Calculated properties

Formula	Case	Theory	Remark	Upper temperature limit of the ALD window (scanned from 50 to 400 °C) [°C]
thermally activated ALD of Ir on the (100) face of iridium by dosing Ir(EtCp)(1,5-COD) and then H₂O	doses: 10 Pa for 2 s then 100 Pa for 10 s, with 5 s purges, cod: 1,5-cyclooctadiene	a mean-field microkinetic model on optB88-vdW//rev-vdW-DF2 (worse than guessing on published processes)	this model missed its lab check; the model has no sink for the precursor's carbon, so any that stays limits growth; no sign that the precursor is stable	400